[r2SCAN-D4//ωB97X-D3(BJ)] gas-phase dissociation NEt3 → CH3CH2N(CH2CH2)CH2CH3 + H, parent molecule: triethylamine (remark: not checked against measurements): bond dissociation energy D_0 = 4.04 eV